LDA + Kubo-Greenwood on PBEsol geometries run on elemental tantalum (Ta) in No. 229, randomly placed Re atoms on Ta sites, mean over directions with stationary atoms, 3.0 defects for every 100 sites of the host lattice finished: residual resistivity ρ_0 = 3.7 micro-ohm cm, ratio of residual resistivity ρ_0 to defect content = 1.2 μΩ cm per % of sites
RPBE + harmonic transition-state theory on rescaled r2SCAN geometries and vibrations run on tantalum diboride (TaB2) in No. 191, F_i diffusion, along the fastest diffusion direction, in the (001) plane (remark: not checked against measurements; the real crystal is probably full of vacancies, unlike this ideal one; most of the impurity would be trapped at vacancies, so a measured diffusivity would be lower) finished: common logarithm of the diffusion constant in m² s⁻¹ at 100 °C = -11.4, common logarithm of the diffusion constant in m² s⁻¹ at 400 °C = -9.4, common logarithm of the diffusion constant in m² s⁻¹ at 800 °C = -8.5, effective activation energy of diffusivity, −k_B d(ln D)/d(1/T), at 400 °C = 0.33 eV, base-10 logarithm of the Arrhenius prefactor for diffusion in m²/s at 400 °C = -6.9
RPBE+D4 run on Mn diffusion along the coherent interface of Cu(111) with two sheets of h-BN, 1:1 lattice match, 0° rotation, strains of 0.7% and 0.7% in BN (remark: the same calculation in r2SCAN missed its lab check; an idealized interface) finished: E_segr vs the solute in its ground-state site in bulk Cu (<0 = bound) = -0.15 eV
BEEF-vdW on rescaled rev-vdW-DF2 geometries run on Si-terminated hexagonal MoSi2(10-11) with one Mo atom 1.2 Å below the surface replaced by Ag, Ag displaced from the lattice site after relaxation (remark: the same calculation in rev-vdW-DF2 missed its lab check on pure metals) finished: reaction energy ΔE for host + Ag(s) → Ag-substituted host + Mo(s) = 2.00 eV, seg. energy (ref. like site at depth 4.6 Å, negative favors this site) = -1.66 eV
r2SCAN+rVV10 run on t-phase HfO2 (space group P42/nmc) with 6.25 cation% Y and 6.25 cation% P, 0 GPa, Hf28Y2P2O64 quasirandom supercell, single configuration (remark: not checked against measurements; the tetragonal cell is distorted, and is tetragonal only on average) finished: average high-frequency dielectric constant ε_∞ = 4.56
binary-encounter-Bethe (BEB) theory on G0W0 levels//ωB97X-D3(BJ) run on gaseous HfCl3(OCH2CF3), name: trichloro(2,2,2-trifluoroethoxo)hafnium (remark: not checked against measurements) finished: total electron ionization (EI) cross-section maximum = 22.2 Å², electron energy at the ionization cross section maximum = 84 eV
optB88-vdW//rev-vdW-DF2 run on elementary step CO2* → CO* + O* on O-covered Rh(111) with 9.9 preadsorbed O atoms per nm², 1.01 nm² surface supercell (remark: not checked against measurements; the layer rearranges into a higher form than its reference, and a lower one may exist; the search may have missed a lower arrangement of the layer) finished: ΔE of reaction with adsorbates at infinite separation = 1.28 eV
r2SCAN+rVV10 run on non-crystalline GeSe2, reaction Ge-Se + H2S → Ge-SH + H-Se of one molecule with one Ge-Se bond, at one 2.39 Å bond picked as typical, with the attacked Ge bonded to 4 Se, and the leaving Se to 1 Se and 1 Ge at an angle of 102° to the bond, at the transition state (remark: a learned potential made the glass; the highest of 3 saddles) finished: imaginary normal-mode frequency with the remainder of the glass matrix immobilized = 419 cm^-1, interatomic distance from the attacked Ge center to the leaving-group Se = 3.63 Å, d(Ge–S) between the attacked atom and the S from the molecule = 2.34 Å, S(molecule)–H(transferred) distance = 1.40 Å, separation between the departing selenium and the hydrogen being transferred = 2.28 Å
DFT-r2SCAN run on amorphous In-Ga-Zn-O (In:Ga:Zn = 5:1:6), Ga atom (bonded to 4 O; 3.85 Å from the defect) at interstitial H (charge -1; as H on metal; nearest metals Zn at 1.6 Å, Zn at 1.7 Å, In at 3.1 Å, In at 3.4 Å and Zn at 3.4 Å) (remark: such values missed their lab check; a learned potential made the glass; usually not the lowest form at this charge; includes a lasting rearrangement of the glass; the sign means little, as η is near 1) finished: NQCC C_Q for Ga-71 = -14.0 MHz, quadrupole asymmetry parameter η = 0.90
ωB97X-D3(BJ) run on gas-phase addition Mo((CH3)3CN)2Cl2 + H2 → MoH((CH3)3CNH)((CH3)3CN)Cl2 finished: atomic charge of Mo in the first reactant from Hirshfeld population analysis = 0.70 e, r_H–H (reacting bond, reactant 2) = 0.76 Å, MBO of the reacting H–H bond in reactant 2 = 1.00
rev-vdW-DF2 run on EtSH adsorbed on bare Ru(10-10), coverage 1.09 per nm², intact (remark: at best metastable, as a reacted form is lower in r2SCAN+rVV10) finished: minimum S-Ru distance between adsorbate S and surface Ru = 2.32 Å
HSE06 on r2SCAN geometries run on amorphous Ga-Zn oxide (Ga:Zn = 2:1), O atom (neighbours Ga at 1.86 Å (which has 4 O), Ga at 1.90 Å (4 O), Ga at 1.92 Å (2 O); 2.77 Å from the defect) at an O vacancy holding one H (charge 0; as H on metal; the missing O was bonded to 2 Ga and 1 Zn; nearest metals Zn at 1.7 Å, Ga at 2.1 Å, Ga at 2.5 Å, Ga at 3.0 Å and Ga at 3.2 Å) (remark: a learned potential made the glass; it may ionize in a larger cell; this form is never the stable one in HSE06) finished: site-projected s spin magnetisation (PAW sphere) = 0.007 electrons, p-orbital spin population in the atom's PAW sphere = 0.040 electrons
HSE06 on r2SCAN geometries run on amorphous Ga2O3 (a-Ga2O3), O atom (bonded to 3 Ga; 2.84 Å from the defect) at an O vacancy (charge 0; the missing O was bonded to 3 Ga; nearest metals Ga at 1.4 Å, Ga at 1.5 Å, Ga at 2.3 Å, Ga at 3.3 Å and Ga at 3.3 Å) (remark: such values missed their lab check; a learned potential made the glass) finished: electric quadrupole coupling constant C_Q of the O-17 nucleus = 5.60 MHz
ωB97X-D3(BJ) run on protonolysis reaction WOCl4(g) + PH3(g) → WO(PH2)Cl3(g) + HCl(g) finished: length of the reacting W–Cl bond in the first reactant = 2.28 Å, BO_Mayer(W–Cl) of the reacting bond in reactant 1 = 1.10, atomic charge of W in the first reactant from Hirshfeld population analysis = 0.69 e, H–P interatomic distance for the bond undergoing reaction in the second reactant = 1.42 Å, Mayer bond order in reactant 2 of the H–P bond involved in the reaction = 0.98
harmonic transition-state theory on optB88-vdW//rev-vdW-DF2 run on the reaction Hf(NH2)Cp2* → HfCp2(NH)* + H* on Hf/N-terminated HfN(100) (remark: the same calculation in rev-vdW-DF2 missed its lab check on barriers) finished: log10 k_fwd (s⁻¹) at 200 °C = 3.0, log10 k_fwd (s⁻¹) at 300 °C = 4.7, log10 k_fwd (s⁻¹) at 400 °C = 6.0
r2SCAN + T-matrix and Boltzmann transport run on β-trisilicon tetranitride, Si-site Cd, defect charge -2, conc. 1E20 cm-3, w/o free-carrier scattering, directional avg. (remark: this method missed its lab check on dopants that give free carriers; the defect's scattering is probably a little low; this method makes the pure crystal's conductivity far too high) finished: thermal conductivity (lattice part, 200 K) = 67.5 W/m·K, thermal conductivity (lattice part, 400 K) = 45.5 W/m·K, thermal conductivity (lattice part, 600 K) = 35.4 W/m·K
DD-r2SCAN run on monoclinic hafnium(IV) oxide, complex formed by Hf-site Si and Hf-site W, net magnetization 1 μB (q = +3), 0 μB (q = +2) (remark: the same atoms are lower as another defect; the host itself traps this carrier about as well) finished: (2+/3+) charge transition level above the VBM = 0.69 eV, (2+/3+) charge transition level below the CBM = 5.89 eV
HSE06 ΔSCF run on coherently strained Si0.5Ge0.5 on (001) silicon, Si atom (bonded to 1 H at 1.57 Å, 2 Si at 2.33 Å and 1 Ge at 2.37 Å; bonded to the added H; 7.5 Å into the Si0.5Ge0.5 from the interface) at interstitial H (charge +1; 8.3 Å into the Si0.5Ge0.5 from the interface) in a stack (remark: atoms' shifts narrowly missed their lab check; one small model of the interface; the frozen core made Si's shifts 12% too large in test molecules) finished: Si 2p core-level shift (CLS) referenced to the same atom in the defect-free cell = 0.85 eV
DFT-r2SCAN run on initially bare Si(100), with buckled dimers (p(2×2)), after adding 13.5 F per nm², one impact of a neutral 50 eV Ar atom, incident along the normal, on a line that passes 1.99 Å from F 0.9 Å above the top and 1.23 Å from F 0.2 Å below the top, slab at 0 K, at the moment of the greatest force on the projectile (remark: not checked against measurements; one trajectory, not a mean) finished: PE vs. resting slab + distant projectile = 9.02 eV
optB88-vdW//rev-vdW-DF2 run on SiH2Cl adsorbed on Co/Si-terminated CoSi(100) precovered with 1.9 (Cp) per nm², 1.56 nm² cell (remark: the same calculation in rev-vdW-DF2 missed its lab check on clean surfaces; the clean surface's cell may differ in width) finished: ΔE_ads relative to the clean surface (positive = weaker adsorption) = -0.07 eV
PBE0-D3(BJ)/SMD//B3LYP-D4 run on H3PO4-assisted hydrolysis of the Ge–Ge bond in the germanium cluster model Ge(OH)3-GeH3 in aqueous solution, microsolvated by 3 extra waters, 1 mol/L etchant, associative route (remark: this method missed its lab check; in ωB97M-V/SMD it lies below a neighboring minimum, so is no barrier from that side) finished: ΔG‡(TS1) vs. separated reactants (Ge–O formation + H transfer, 25 °C) = 38.1 kJ/mol, Gibbs energy of the fourth transition state relative to the separated reactants (Ge-Ge breaks and H transfer, 25 °C) = 153.9 kJ/mol, Gibbs free energy of the fifth transition state (2 H transfers) relative to the separated reactants at 25 °C = 143.1 kJ/mol
DFT-r2SCAN run on amorphous In-Ga-Zn-O (In:Ga:Zn = 10:1:1), O atom (bonded to 4 In; 3.03 Å from the defect) at interstitial H (charge +1; as a hydroxyl; nearest metals In at 2.6 Å, In at 2.6 Å, Zn at 2.7 Å, In at 2.8 Å and In at 3.3 Å) (remark: such values missed their lab check; a learned potential made the glass) finished: electric quadrupole coupling constant C_Q of the O-17 nucleus = 1.98 MHz, quadrupole asymmetry parameter η = 0.45
transition-state theory on ωB97M-V//r2SCAN+rVV10 run on CaF2 surface with (111) orientation, ligand transfer F* + HCl → Cl* + HF, which hands Cl to a top Ca atom (originally bonded to 7 F), surface unit cell of 1.52 nm² (remark: r2SCAN+rVV10 missed its lab check on barriers; a higher saddle may lie on the way) finished: log10 of the pseudo-first-order rate constant in s⁻¹ per free site, from the gas at 1 Torr and 150 °C = 3.8, log10 of the pseudo-first-order rate constant in s⁻¹ per free site, from the gas at 1 Torr and 250 °C = 3.6, log10 of the pseudo-first-order rate constant in s⁻¹ per free site, from the gas at 1 Torr and 350 °C = 3.4, base-10 logarithm of the forward rate constant in s⁻¹ at 150 °C, with the adsorbed state as the initial state = 11.0, base-10 logarithm of the forward rate constant in s⁻¹ at 250 °C, with the adsorbed state as the initial state = 11.3, base-10 logarithm of the forward rate constant in s⁻¹ at 350 °C, with the adsorbed state as the initial state = 11.5
r2SCAN on r2SCAN+rVV10 geometries run on amorphous Zr2Al2O7, reaction Zr-O + NH3 → Zr-NH2 + H-O of one molecule with one Zr-O bond, at one 2.02 Å bond picked as typical, with the attacked Zr bonded to 7 O, and the leaving O to 1 Al and 2 Zr at angles of 106° and 121° to the bond (remark: not checked against measurements; a learned potential made the glass; other bonds change too; the search is unsure in glasses with a metal; includes a lasting rearrangement of the glass) finished: reactant complex energy with respect to the isolated molecule and the empty glass = 3.19 eV
r2SCAN+rVV10 run on SiO2(101) (α-cristobalite, 4.9 single silanols/nm²), band of the Si-O stretch of OH bonded to Si (mixed with the bend of OH bonded to Si; motion of the slab's own bonds; 8 modes per cell) at the reacting site before the step O-H* + SiMe3Cl → O-SiMe2Cl* + CH4, 1.6 nm² supercell (remark: such values missed their lab check in r2SCAN+rVV10) finished: intensity-weighted centroid of the harmonic frequencies = 919 cm^-1, harmonic frequency ω of the deuterated analog (D for H) = 872 cm^-1
DFT (LDA) run on an antiparallel bilayer of CdBr2 sliding from AbC AcB to AbC BaC stacking, sites lettered from the bottom, anions in capitals (remark: the same calculation in r2SCAN+rVV10 missed its lab check) finished: domain wall (DW) width (shear type, Frenkel-Kontorova estimate) = 2.95 nm
DFT-r2SCAN run on CoAl in Pm-3m, under a constant hydrostatic pressure of 8 GPa, in tension along [111], other stresses relaxed, stress and strain counted from the hydrostatic state (remark: not checked against measurements; run without spin, though a magnetic state lies lower at the highest stress) finished: theoretical tensile strength, taken at the first true-stress peak = 39.0 GPa, ε_eng at peak tensile stress = 27.5 %
DFT-PBEsol run on substitutional Mn at the Σ5(210)[001] symmetric tilt grain boundary in fcc Cu, GB doped with 1 Mn per 0.14 nm², tension along z (GB normal) at 0 K, ε_xx = ε_yy = 0, 30-site bicrystal, min. width 3.6 Å, inter-GB distance 12 Å, ε_zz referred to the undoped bicrystal length, σ_zz > 0 for tension finished: normal stress σ_n (ε = 18%) = 19.5 GPa, normal stress σ_n (ε = 21%) = 20.5 GPa, normal stress σ_n (ε = 22.5%) = 20.5 GPa
r2SCAN+rVV10 run on antipolar o-ZrO2 (Pbca) with 6.25% La cation substitution compensated by 1.56% vacancies on the O sublattice, +2% biaxial strain relative to the polar phase's (001) plane, lowest-energy orientation for this phase, one Zr30La2O63 SQS cell finished: effective coordination of La atoms = 6.5, mean bond length at La sites = 2.404 Å, effective coordination of Zr atoms = 6.7, mean bond length at Zr sites = 2.160 Å, effective coordination of O atoms = 3.3, mean bond length at O sites = 2.164 Å
DFT-r2SCAN run on C11b WSi2 with Al substituted on Si sites at the (114)[1-10] symmetric tilt grain boundary, most open Si substitutional site, solute coverage 1/0.82 nm⁻² (remark: not checked against measurements) finished: segregation energy relative to a substitutional site in bulk WSi2 (negative = favorable segregation) = 0.20 eV
r2SCAN+rVV10 run on five-coordinate site of α-AlF3(01-12), ligand transfer F* + Ga(NMe2)3 → NMe2* + GaF(NMe2)2, which hands NMe2 to a top Al atom (originally bonded to 5 F), surface unit cell of 1.92 nm² (remark: other bonds change too) finished: zero-point vibrational energy correction to the overall reaction energy, separated reactants to separated products = -0.05 eV
RPBE on rescaled rev-vdW-DF2 geometries run on inward diffusion of F at the Si/Ti-terminated C54-TiSi2(131) surface, axes a < b < c, the most weakly bound atom of an adsorbed layer of 5.4 F atoms/nm² (4 per cell), with the others left on the surface, from its most stable site on the surface to that up to 2.15 Å deep (remark: not checked against measurements; the saddle leads to a state with a displaced host atom) finished: overall energy barrier without zero-point correction = 2.64 eV